First-principles data

* a-InGaZnO4 model prepared by cooling at 3 K/ps, O atom (bonded to 1 In and 3 Zn; 3.44 Å from the defect) at interstitial H (charge -1; as a hydroxyl; nearest metals Ga at 2.4 Å, In at 2.4 Å, Zn at 2.4 Å, In at 2.7 Å and Ga at 3.4 Å): r²SCAN (remark: such values missed their lab check; a learned potential made the glass; metals trap two of the electrons, and in HSE06 such forms are almost never as stable as charge +1; includes a lasting rearrangement of the glass) ¹⁷O quadrupolar coupling constant C_Q 2.32 MHz, quadrupolar asymmetry parameter ηQ 0.65